Simulation summary

Q: What does r²SCAN give for LuY₂La₃Sb₃As₃ (Cm)?
A: The average As-site bond length (6 nearest neighbors) is 3.026 Å.

Task: estimate the r2SCAN+D3(BJ) result for As₄Te₄SeS (P2/m).
Answer: average As-site bond length (6 nearest neighbors) 2.782 Å

Task: estimate the r²SCAN result for Ca3AsF3 (P21/m).
Answer: average As-site bond length (6 nearest neighbors) 2.929 Å

Q: What does r²SCAN give for Al₃InSc₂As₆ (Pm)?
A: The average As-site bond length (6 nearest neighbors) is 2.710 Å.